DFT results

Formula & Case & Method & Remark & ΔE‡ (forward) [eV] \\
\hline
threefold-coordinated Ge atom bonded to two Ge and one O, close to the HfO$_2$/Ge(001) interface & 0.4 Å into the Ge from interface 2, the lower (001) face of Ge against HfO2, total charge +1, reaction: Ge-H + H on an anion → bare Ge + H2 & HSE06 & one path at one site in one model; the bonds that change differ from those named; may include a change elsewhere in the stack; not checked against measurements & 2.32 \\